## Ge$_{2}$SiN$_{4}$ (I$\bar{4}$2d, tetragonal), neutral $\mathrm{Li_{i}}$ center, 28-atom cell, chemical potentials of the pure elements
DFT-LDA results
remark: doubtful: it includes the strain energy of another functional's geometry
E$_{f}$: 2.54 eV

## Bi2Sb2SeTe5 (Cm), neutral Sb vacancy (next to 3 Se and 3 Te), 30-atom cell, from the pure elements
PBE+D3(BJ) results
E$_{f}$: 1.86 eV

## ordered W$_{0.5}$Mo$_{0.5}$Se$_{2}$ (P$\bar{6}$m2, hexagonal), neutral $\mathrm{W_{Mo}}$ center, biaxially strained by +0.75% in the (0001) plane, supercell of 24 atoms, pure-element chemical potentials
optB88-vdW results
remark: doubtful: it includes the strain energy of another functional's geometry
E$_{f}$: 0.47 eV

## Si$_{7}$C$_{5}$Ge$_{2}$ (P1, triclinic), neutral $\mathrm{Vac_{Ge}}$ center (site 1 of 2), 28-atom cell, chemical potentials of the pure elements
PET-OMat-S (machine-learned potential) results
E$_{f}$: 0.91 eV

## HfZrO4 (P-4m2), neutral Cu interstitial, 24-atom cell, from the pure elements
PET-OMat-S (machine-learned potential) results
E$_{f}$: 5.05 eV

## α-Si3N4 (P31c), neutral Si interstitial, 28-atom cell, Si-rich
MACE-MPA-0 (machine-learned potential) results
E$_{f}$: 4.24 eV

## γ-gallium selenide (R3m, rhombohedral), neutral $\mathrm{Vac_{Se}}$ center (site 1 of 2), Ga-rich environment, 28 atoms per supercell
PBE+D3 results
remark: doubtful: it includes the strain energy of another functional's geometry
E$_{f}$: 1.54 eV

## ZrTiN2 (P4/mmm), neutral Zr-on-Ti antisite, 32-atom cell, from the pure elements
PET-OMat-S (machine-learned potential) results
E$_{f}$: -0.23 eV

## ordered Hf$_{0.25}$Ti$_{0.75}$O$_{2}$ (Immm, orthorhombic), neutral $\mathrm{Vac_{O}}$ center (site 1 of 3), 36-atom cell, chemical potentials of the pure elements
DFT (PBE) results
E$_{f}$: 5.32 eV

## GaBNSb (P3m1, trigonal), neutral $\mathrm{Ga_{Sb}}$ center, 36-atom cell, chemical potentials of the pure elements
DFT (PBE) results
remark: doubtful: it includes the strain energy of another functional's geometry
E$_{f}$: -0.82 eV

## ThSi (P63/mmc), neutral Si vacancy, 32-atom cell, Si-rich
r²SCAN+SOC results
remark: doubtful: it includes the strain energy of another functional's geometry
E$_{f}$: 2.08 eV

## Mo2SSeTe2 (P3m1), neutral Te vacancy (site 2 of 2), 24-atom cell, from the pure elements
MACE-MPA-0+D3(BJ) (machine-learned potential) results
E$_{f}$: 2.11 eV

## GaLiCs$_{2}$F$_{6}$ (P$\bar{3}$m1, trigonal), neutral $\mathrm{Vac_{Cs}}$ center, 30-atom cell, chemical potentials of the pure elements
PBEsol+D3(BJ) results
remark: doubtful: it includes the strain energy of another functional's geometry
E$_{f}$: 7.87 eV

## AlGa$_{2}$N$_{3}$ (P6$_{3}$mc, hexagonal), neutral $\mathrm{F_{i}}$ center, 36-atom cell, chemical potentials of the pure elements
SevenNet-l3i5 (machine-learned potential) results
E$_{f}$: 0.00 eV

## zirconium nitride (I4/mmm, tetragonal), neutral $\mathrm{Vac_{N}}$ center, biaxially strained by -3% in the (001) plane, supercell of 32 atoms, zirconium-rich
SevenNet-0 (machine-learned potential) results
E$_{f}$: -0.56 eV

## InAlAsSb (Pmm2), neutral As-on-In antisite, 32-atom cell, from the pure elements
DFT (PBE) results
E$_{f}$: 1.20 eV